Q: What does DFT-r2SCAN give for substitutional B on the Ta site in amorphous Ta75Si25 (mean across local environments, one per site) (remark: not checked against measurements; a learned potential made the glass; sites were chosen for an easy hop of the host's atom)?
A: The energy barrier for hopping into an adjacent Ta vacancy is 1.08 eV.

Q: What does RPBE on r²SCAN geometries give for substitutional Y on the Ta site in amorphous Ta4N (mean across local environments, one per site) (remark: not checked against measurements; a learned potential made the glass; only 1 site gave a value; sites were chosen for an easy hop of the host's atom)?
A: The energy barrier for hopping into an adjacent Ta vacancy is 0.25 eV and the ΔQ relative to Ta self-diffusion (ΔE_m − E_b, vacancy mechanism, E_b > 0 for attraction) is -1.56 eV.

Task: estimate the PBEsol on r²SCAN geometries result for substitutional V on the Ta site in amorphous Ru50Ta50 (mean across local environments, one per site) (remark: not checked against measurements; a learned potential made the glass; only 1 site gave a value; sites were chosen for an easy hop of the host's atom).
Answer: energy barrier for hopping into an adjacent Ta vacancy 0.52 eV

Task: estimate the RPBE on r²SCAN geometries result for substitutional P on the Ta site in amorphous Ta50C25N25 (mean across local environments, one per site) (remark: not checked against measurements; a learned potential made the glass; sites were chosen for an easy hop of the host's atom).
Answer: energy barrier for hopping into an adjacent Ta vacancy 0.99 eV